{"formula": "L12 AlFe3 (111) surface", "sg": "Pm-3m, #221", "case": "10.4 Å film", "xc": "DFT (PBE)", "density of states within about 0.2 eV of the Fermi level [states/eV per atom]": 0.950, "spin polarisation near the Fermi level [%]": -20.52, "largest spin moment on one atom [μB]": 2.293}
{"formula": "RuNiGeSi (001) surface", "sg": "P2_1, #4", "case": "4.6 Å film", "xc": "DFT (PBEsol)", "density of states within about 0.2 eV of the Fermi level [states/eV per atom]": 0.700}
{"formula": "B33 ZrNi", "sg": "Cmcm", "case": "(001) surface, 8.0 Å film", "xc": "r2SCAN meta-GGA", "density of states within about 0.2 eV of the Fermi level [states/eV per atom]": 0.821}
{"formula": "MgZn2-type BaMg2 (10-10) surface", "case": "5.7 Å film", "xc": "DFT (PBEsol)", "density of states within about 0.2 eV of the Fermi level [states/eV per atom]": 1.086}
{"formula": "Fe2Ni3", "case": "(100)-oriented film, about 7 Å thick ({211} on the underlying cubic axes), with Mn for the outermost Fe", "xc": "DFT (PBEsol)", "density of states within about 0.2 eV of the Fermi level [states/eV per atom]": 0.930, "spin polarisation near the Fermi level [%]": -53.53, "largest spin moment on one atom [μB]": 3.574}
{"formula": "AuAl", "sg": "Pnma, #62", "xc": "DFT-LDA", "density of states within about 0.2 eV of the Fermi level [states/eV per atom]": 0.238}
{"formula": "Ga2PSb", "sg": "R-3m", "case": "(11-20) surface, 5.6 Å film", "xc": "DFT (PBE)", "density of states within about 0.2 eV of the Fermi level [states/eV per atom]": 0.582}
{"formula": "Zr2NbN3", "sg": "P-3m1", "xc": "DFT (PBEsol)", "density of states within about 0.2 eV of the Fermi level [states/eV per atom]": 0.357}
{"formula": "FeB-type YPt", "xc": "DFT (PBEsol)", "density of states within about 0.2 eV of the Fermi level [states/eV per atom]": 0.568}
{"formula": "CoPtSi2", "sg": "Pmn21", "case": "(100) surface, 10.3 Å film", "xc": "PW91", "density of states within about 0.2 eV of the Fermi level [states/eV per atom]": 0.379}
{"formula": "FeNiB2", "sg": "Pmn21", "case": "(100) surface, 9.2 Å film", "xc": "DFT (PBE)", "remark": "doubtful", "density of states within about 0.2 eV of the Fermi level [states/eV per atom]": 0.536}
{"formula": "VNiSi", "sg": "F-43m", "xc": "r2SCAN meta-GGA", "density of states within about 0.2 eV of the Fermi level [states/eV per atom]": 1.123, "mean Fermi velocity [10⁵ m/s]": 1.478, "spin polarisation near the Fermi level [%]": 96.82, "largest spin moment on one atom [μB]": 0.977}